{"formula": "4H-SiC", "case": "S(C) defect, 4H polytype, charge +1, spin 1/2, on the hexagonal site of C, about Cs symmetry, nucleus: Si with 4 C at 1.88 to 1.89 Å, 2.71 Å from the atom with the most spin, mean of 2 alike", "xc": "PBEsol on HSE06 geometries", "remark": "rough, as it's sensitive to the k-mesh; the isotropic part lacks core polarization", "isotropic ²⁹Si hyperfine coupling a [MHz]": -20.6, "axial ²⁹Si hyperfine coupling b (A∥ = a + 2b) [MHz]": -1.42}
{"formula": "diamond cubic Si", "sg": "Fd-3m", "case": "Au on Si's site next to interstitial Li, charge +1, spin 3/2, about C3v symmetry, nucleus: Si with 4 Si at 2.36 Å, 5.96 Å from the atom with the most spin, mean of 6 alike", "xc": "PBEsol on HSE06 geometries", "remark": "the ground state is unsure; the isotropic part lacks core polarization", "isotropic ²⁹Si hyperfine coupling a [MHz]": -5.84, "axial ²⁹Si hyperfine coupling b (A∥ = a + 2b) [MHz]": -1.44}